Task: estimate the r²SCAN result for an O atom (bonded to 2 In, 1 Ga and 1 Zn at 1.87 to 2.30 Å) in amorphous InGaZnO4 of low density (4.75 g/cm³) (defect-free, quenched sample 2) (remark: such values missed their lab check; a learned potential made the glass).
Answer: ¹⁷O NMR quadrupolar coupling parameter C_Q -2.33 MHz and η (EFG) 0.82